{"compound": "fluorine solute at the Σ7 CSL symmetric tilt boundary (321)[-111] in fcc copper", "system": "one segregated atom for every 0.96 nm² of boundary", "method": "r²SCAN", "remark": "not checked against measurements", "free-surface segregation energy, ΔE_seg^FS, relative to substitutional solute in bulk Cu, with the solute where cleavage leaves it (negative = segregation favored) [eV]": -2.68}